Simulation summary

Crystal  Case  Functional  Shortest Rh–Rh bond length [Å]  max. Rh-Rh bond distance [Å]  Substrate–adsorbate bond distance d(Rh–O) [Å]
pristine Rh(111)  surface Rh atom (bonded to 9 Rh, and to O of the adsorbate; 0.1 Å above the adsorbate-free surface's top heavy atom) beside intact adsorbed H2O, at a coverage of 1.01/nm²  r2SCAN+rVV10  2.68  2.70  2.24